First-principles data

Within a mean-field microkinetic model on RPBE//rev-vdW-DF2 (worse than guessing on published processes), thermal ALD of Ir on Ir(111) from IrCp(CO)2, then O2 (doses: 10 Pa for 2 s then 100 Pa for 10 s, with 5 s purges) (remark: this model missed its lab check; the precursor already loosens a ligand as it lands; the model has no sink for the precursor's carbon, so any that stays limits growth; etching; that may be false, as this functional puts deposition too far uphill; etching may be this functional's error) is found to have a net Ir GPC at 400 °C of -49000 atoms/nm².